Calculations on Pr2Co2Si2Cl (space group P-4m2) with r2SCAN (remark: 4f moments left out) yield a magnetic moment per atom of 0.0 Bohr magnetons per atom. Calculations on SrHf(BO3)2 (space group R-3) with r2SCAN+rVV10 yield a magnetic moment per atom of 0.0 Bohr magnetons per atom. With r2SCAN+rVV10, we obtain for Ag3Se4Cl (space group R3m) a magnetic moment per atom of 0.0 Bohr magnetons per atom. With r2SCAN, we obtain for Ti3CuAl8 (space group P4/mmm) a magnetic moment per atom of 0.0 Bohr magnetons per atom. Calculations on AuCu3-type LaPd3 with PBE yield a magnetic moment per atom of 0.0 Bohr magnetons per atom. With r2SCAN, we obtain for orthorhombic NiGe (space group Pnma) a magnetic moment per atom of 0.0 Bohr magnetons per atom. With r2SCAN, we obtain for chalcopyrite CuBSe2 a magnetic moment per atom of 0.0 Bohr magnetons per atom. With HSE06, we obtain for chalcopyrite ZnSiAs2 (space group I-42d) a magnetic moment per atom of 0.0 Bohr magnetons per atom. Calculations on WO3 (space group P2_1/c) with r2SCAN yield a magnetic moment per atom of 0.0 Bohr magnetons per atom. Calculations on KBCl4 (space group Cmcm) with r2SCAN+rVV10 yield a magnetic moment per atom of 0.0 Bohr magnetons per atom. Calculations on YBi2HO4 (space group P4/mmm) with r2SCAN yield a magnetic moment per atom of 0.0 Bohr magnetons per atom. With r2SCAN, we obtain for α-MgPd3 (space group I4/mmm) a magnetic moment per atom of 0.0 Bohr magnetons per atom.